Calculations on InAl$_4$Sb$_5$ in Imm2 with r²SCAN+rVV10 yield a bulk elastic modulus of 55 GPa. Calculations on CuMn$_2$Te$_4$ in Fd-3m with r2SCAN yield a bulk elastic modulus of 54 GPa. With r2SCAN, we obtain for V5P2N in Pbam a bulk elastic modulus of 235 GPa. Calculations on Ca$_2$In$_5$Bi in Pbam with r2SCAN yield a bulk elastic modulus of 42 GPa.